Computed values

Compound  Case  Functional  Remark  Ga 2p BE shift vs. mean Ga BE of the defect-free film [eV]
amorphous InGaZnO4 of low density (5.53 g/cm³)  Ga atom (neighbours O at 1.83, 1.92 and 1.92 Å; H at 1.53 Å; nearest metal Ga at 2.73 Å; 1.53 Å from the defect) at interstitial H (charge -1; as H on metal; nearest metals Ga at 1.5 Å, Ga at 2.5 Å, Zn at 2.8 Å, Ga at 3.3 Å and Ga at 3.4 Å)  LAK ΔSCF on r²SCAN geometries  not checked against measurements; a learned potential made the glass; usually not the lowest form at this charge; includes a lasting rearrangement of the glass; without the cell's charged background, about 0.2 eV higher per unit of positive charge  -0.16
amorphous form of Ga2O3  Ga atom (neighbours O at 1.87, 1.91, 1.91 and 2.01 Å; H at 1.72 Å; nearest metal Ga at 2.86 Å; 1.72 Å from the defect) at an O vacancy holding one H (charge -1; as H on metal; the missing O was bonded to 3 Ga; nearest metals Ga at 1.8 Å, Ga at 1.9 Å, Ga at 2.4 Å, Ga at 3.3 Å and Ga at 3.6 Å)  LAK ΔSCF on r²SCAN geometries  not checked against measurements; a learned potential made the glass; metals trap two of the electrons, and in HSE06 such forms are almost never as stable as charge +1; without the cell's charged background, about 0.2 eV higher per unit of positive charge  0.39